Calculated properties

When SiHCl3 on fluorinated cubic bixbyite Y2O3(111) with F_br at 3.1 nm⁻² (coverage 0.52 × 10¹⁴ cm⁻², molecular state) is calculated with r²SCAN+rVV10 (remark: at best metastable, as a reacted form is lower in r2SCAN+rVV10), the surface preparation energy (distortion to the adsorption geometry) is 1.47 eV, the distortion energy of the adsorbate, E_dist,ads is 3.32 eV, the interaction term of the adsorption energy, with adsorbate and surface in their deformed geometries is -6.79 eV, the nonlocal dispersion contribution to the adsorption energy is -0.41 eV, the zero-point energy change upon adsorption (ΔZPE) is 0.03 eV and the highest-frequency harmonic mode of the adsorbate is 2288 cm-1.